According to HISS, La2NiZnC in P4/mmm (remark: without LO-TO splitting) has a highest zone-center phonon of 759 cm-1.